Calculated properties

DFT-r2SCAN gives Mg3Ag2Bi (P4/mmm) a calculated VBM–CBM gap of 0.0 eV.
DFT-r2SCAN predicts that Nb2Pd6Pt (C2/m) has a calculated VBM–CBM gap of 0.0 eV.